| Compound | Space group | Case | Method | Remark | Substitution energy [eV] |
|---|---|---|---|---|---|
| rock-salt NbC | - | magnesium on the niobium site, 1 in every 16 substituted | r2SCAN+SOC | doubtful | 1.9 |
| ordered GaP<sub>0.875</sub>As<sub>0.125</sub> | #156 | zinc on the gallium site (site 6 of 8), 1 in every 24 substituted | PET-OMAD-S (machine-learned potential) | - | 0.7 |
| rock-salt PbTe | Fm-3m | Nb substituting for Pb, 1 in 16 | DFT-HSE06 | doubtful: it includes the strain energy of another functional's geometry | 1.4 |
| Al<sub>8</sub>Mo<sub>3</sub> | #12 | zinc on the aluminum site (site 4 of 4), 1 in every 24 substituted | DFT-r2SCAN | - | 0.7 |
| LiMn3S4F2 | P-3m1 | Se substituting for S (3-fold site), 1 in 12 | mBEEF | doubtful: it includes the strain energy of another functional's geometry | 0.2 |
| δ′-NbN | P63/mmc | Se substituting for N, 1 in 18 | DFT-r2SCAN | - | 5.7 |
| Sn<sub>6</sub>Cu<sub>3</sub>Au<sub>2</sub>Co | #156 | nickel on the copper site (next to 1 Co, 1 Cu and 6 Sn), 1 in every 9 substituted | DFT-r2SCAN | - | -0.4 |
| GaSnTlF<sub>6</sub> | #143 | lead on the tin site, 1 in every 6 substituted | DFT-HSE06 | doubtful: it includes the strain energy of another functional's geometry | -0.5 |
| Ni<sub>5</sub>Ba<sub>6</sub>O<sub>15</sub> | #155 | arsenic on the nickel site (site 2 of 3), 1 in every 5 substituted | DFT-HSE06 | doubtful: it includes the strain energy of another functional's geometry | -2.8 |
| Zr2Pt2AlBi | Fdd2 | Co_Pt, 1 in 8 | DFT-PBEsol | - | 1.8 |
| gamma-InSe | R3m | Zn substituting for Se (site 2 of 2), 1 in 14 | rVV10 | doubtful | 2.3 |
| Pt<sub>3</sub>Ti<sub>2</sub>S<sub>5</sub>Se<sub>5</sub> | #1 | tantalum on the titanium site (next to 3 S and 3 Se), 1 in every 4 substituted | rVV10 | - | 1.0 |
| CaZnSbH | R-3m | Ge substituting for Sb, 1 in 8 | r2SCAN+SOC | - | 1.1 |
| ZnCuRhY<sub>3</sub>Mg<sub>3</sub> | #143 | zirconium on the yttrium site, 1 in every 9 substituted | DFT-PBEsol | - | 0.5 |
| HfSnTe4 | P3m1 | Bi_Te (site 3 of 4), 1 in 16 | r2SCAN+D3(BJ) | - | 1.9 |
| Al<sub>2</sub>Ni<sub>2</sub>PtCo | #99 | zinc on the cobalt site, 1 in every 4 substituted | r2SCAN+rVV10 | doubtful: it includes the strain energy of another functional's geometry | 0.0 |
| Nb<sub>5</sub>Ba<sub>2</sub>O<sub>9</sub> | #123 | potassium on the barium site, 1 in every 4 substituted | DFT-PBEsol | doubtful: two programs disagree under PBEsol | 1.7 |
| SnSb<sub>2</sub>Te<sub>4</sub> | #166 | hafnium on the tin site, 1 in every 4 substituted | rVV10 | doubtful | 0.0 |
| antifluorite Mg<sub>2</sub>C | - | selenium on the carbon site, 1 in every 16 substituted | PET-OMat-S (machine-learned potential) | - | -1.0 |
| GeSiC3 | Cm | Sn substituting for C (site 6 of 6), 1 in 18 | rSCAN | doubtful: it includes the strain energy of another functional's geometry | 0.5 |
| Na2TaBiO6 | R3 | Pb substituting for Na (site 2 of 2), 1 in 8 | rSCAN | doubtful: it includes the strain energy of another functional's geometry | 1.1 |
| HfCu<sub>2</sub>P<sub>2</sub> | #164 | scandium on the hafnium site, 1 in every 6 substituted | DFT-PBEsol | - | -0.6 |
| RhCaN | #131 | aluminum on the rhodium site, 1 in every 8 substituted | DFT-PBEsol | - | -0.5 |
| Hf4TiC5 | I4/m | Sc substituting for Ti, 1 in 4 | optPBE-vdW | doubtful: it includes the strain energy of another functional's geometry | 0.4 |
| GaZnHf<sub>4</sub> | #124 | thallium on the gallium site, 1 in every 4 substituted | PET-MAD-S 1.6 (machine-learned potential) | - | 1.3 |
| Ag<sub>2</sub>BeSiS<sub>4</sub> | #82 | germanium on the silicon site, 1 in every 5 substituted | r2SCAN+SOC | - | 1.0 |
| GaIr<sub>5</sub>Mg<sub>2</sub>B<sub>2</sub> | #127 | cobalt on the iridium site (4-fold site), 1 in every 20 substituted | DFT-PBEsol | - | 0.3 |
| 2H-TaS<sub>2</sub> | - | tellurium on the sulfur site, 1 in every 16 substituted | r2SCAN+rVV10 | doubtful: the cells may differ in a second way, such as a distortion that only some of them made, so their differences needn't come from the stated change | 1.3 |
| GaY<sub>2</sub>Si<sub>2</sub> | #127 | zinc on the gallium site, 1 in every 6 substituted | DFT-HSE06 | - | 0.0 |
| TiBaO<sub>3</sub> | #20 | sulfur on the oxygen site (site 3 of 5), 1 in every 18 substituted | DFT-HSE06 | doubtful: it includes the strain energy of another functional's geometry | 3.5 |
| LiK<sub>2</sub>Sb | #63 | cobalt on the lithium site, 1 in every 8 substituted | SevenNet-l3i5 (machine-learned potential) | - | 1.8 |
| CuBC<sub>4</sub>N<sub>4</sub> | #215 | bromine on the nitrogen site, 1 in every 16 substituted | PET-OMat-S (machine-learned potential) | - | 3.3 |